* gas-phase protolysis Ti(N(CH3)2)2Cl2 + HI → Ti(N(CH3)2)Cl2I + HN(CH3)2: transition-state theory with Eckart tunneling on ωB97M-V//ωB97X-D3(BJ) (remark: this method missed its lab check on rates; overstated, as the saddle lies below the reactants) log10 of the ratio of reaction rate to collision rate at 100 °C in the high-pressure limit -3.0, log10 of the ratio of reaction rate to collision rate at 200 °C in the high-pressure limit -3.3, log10 of the ratio of reaction rate to collision rate at 300 °C in the high-pressure limit -3.4, log10 of the ratio of reaction rate to collision rate at 400 °C in the high-pressure limit -3.5
* (010) β-Ga$_2$O$_3$ hydroxylated to 5.8 bridging and 5.8 terminal OH/nm², surface Ga atom (bonded to 4 O, and to N of the adsorbate; 1.9 Å below the adsorbate-free surface's top heavy atom) beside the adsorbed product of the step OH* + NH3 → NH2* + H2O, surface coverage 0.73 nm⁻²: HSE06 ΔSCF on r2SCAN+rVV10 geometries (remark: its lab check passed, but had no case like this; its calibration, in a metal, may not carry over; the product may have lower forms) E$_B$(Ga 2p3/2) (adsorbate-free surface E$_{vac}$ = 0, calibrated to one experimental line) 1122.67 eV
* hydroxylated monoclinic HfO2(001), with 7.6 bridging OH per nm², then modified (OH replaced by Cl: 1.9 per nm²), recoil ejection of HfCl from the surface, COM kick to HfCl along the outward normal, 5 Hf-O bonds to slab, group's Hf at depth 2.25 Å from topmost atom, A$_{cell}$ = 1.06 nm², T = 0 K: r2SCAN+rVV10 on r2SCAN geometries (remark: not checked against measurements) single-point removal energy of neutral HfCl with no geometry optimization 21.01 eV
* the reaction SiCl4* → SiCl3* + Cl* on Ni-terminated δ-Ni2Si(100) (axes b < a < c) precovered with 5.7 Cl per nm², 1.05 nm² cell: harmonic transition-state theory on optB88-vdW//rev-vdW-DF2 (remark: the same calculation in rev-vdW-DF2 missed its lab check on clean surfaces' barriers; DFT didn't follow the whole path; may be too fast, as any rise to the separated fragments isn't counted) log10(k$_1$/s⁻¹), forward step, T = 200 °C 3.7, log10(k$_1$/s⁻¹), forward step, T = 300 °C 5.2, log10(k$_1$/s⁻¹), forward step, T = 400 °C 6.2
* ScAl (space group Pm-3m), free-standing 4.06 nm thick (110) film, 17 atomic layers: r2SCAN (remark: this method missed its lab check on elements' work functions) workfunction ϕ 3.69 eV
* Ni$_2$Al$_3$ intermetallic (space group P$\bar{3}$m1), Cl$_\text{i}$ migration, in the (001) plane, along the fastest axis: PBEsol + harmonic transition-state theory on rescaled r2SCAN geometries and vibrations (remark: not checked against measurements; the lowest interstitial has a host atom off its site, which may take a high barrier to reach; in the undisturbed crystal it would dissolve less, bind to vacancies much more strongly and perhaps move faster; the barrier for three-dimensional diffusion is at rougher settings; one hop wasn't confirmed by a DFT saddle, so a barrier may be higher; reaching this path from the most stable site may cost more) common logarithm of the diffusion constant in m² s⁻¹ at 100 °C -18.8, common logarithm of the diffusion constant in m² s⁻¹ at 400 °C -13.6, common logarithm of the diffusion constant in m² s⁻¹ at 800 °C -11.2, diffusion activation energy Q (from the slope of the Arrhenius plot at 400 °C) 0.87 eV, log₁₀ of the diffusivity prefactor in m²/s at 400 °C -7.1
* cubic In$_2$O$_3$, platinum incorporated on the indium sublattice (Pt$_\text{In}$), S$_6$-symmetric In site, q = +2, 1 unpaired electron(s): r2SCAN (remark: sensitive to a small gap between the defect's levels) k$_{stretch}$(Pt–O) for the 2 nearest O atoms 10.9 eV/Å², Pt–O bond-stretching force constant k (3rd–4th closest O atoms) 10.2 eV/Å², Pt–O stretching force constant for the 5th to 6th nearest O atoms 9.9 eV/Å²
* reaction CoCp(CO)2* → Co(CO)2* + (Cp)* on Si-terminated CoSi2(111) precovered with 2.0 (Cp) per nm², supercell area of 1.49 nm²: RPBE//rev-vdW-DF2 (remark: the layer rearranges into a higher form than its reference, and a lower one may exist; the search may have missed a lower arrangement of the layer; any barrier to entering the layer is left out; DFT didn't follow the whole path) apparent activation barrier, referenced to the gas-phase reactant 1.62 eV
* rhombohedral TiBaO$_3$, iron incorporated on the titanium sublattice (Fe$_\text{Ti}$): HSE06 (remark: less sure for a partly filled d or f shell; the host's gap is unsure; this method missed its lab check) E(+1/−1) - E$_{VBM}$ 0.88 eV, E$_{CBM}$ - E(+1/−1) 3.28 eV, E(−1/−2) - E$_{VBM}$ 2.80 eV, E$_{CBM}$ - E(−1/−2) 1.35 eV
* molybdenum silicide Mo$_3$Si (space group Pm$\bar{3}$n), interstitial nitrogen (N$_\text{i}$), P_NH$_3$ = P_H$_2$ = 1 bar, solid solution only, compounds not considered: RPBE on rescaled r2SCAN geometries (remark: not checked against measurements) log₁₀ solubility of N (N/host atomic ratio) at 100 °C -40.2, log₁₀ solubility of N (N/host atomic ratio) at 400 °C -21.4, log₁₀ solubility of N (N/host atomic ratio) at 800 °C -12.5
* Se-doped GaSb (F-43m, 6.25% of Sb sites substituted, 1.1×10²¹ cm⁻³), neutral dopants in a periodic supercell, lattice constants fixed at the undoped r2SCAN+rVV10 values, without SOC: r2SCAN (remark: not checked against measurements) energy of the lowest split conduction-band-edge level in the doped crystal relative to the undoped edge -0.381 eV, lowest-sublevel spectral weight of the split conduction band minimum (CBM) 84 %, doping-induced shift of the second-lowest level of the split conduction band edge 0.758 eV, spectral weight carried by the second-lowest level arising from the conduction-band-edge splitting 10 %
* unpassivated Ti(0001) surface, reaction Ti(NMe2)4 → Ti(NMe2)3* + NMe2* (dissociative adsorption), 1.19 nm² supercell: r2SCAN+rVV10 (remark: r2SCAN+rVV10's magnetism here may be an artefact) ZPE correction to the reaction energy, separated reactants → product -0.06 eV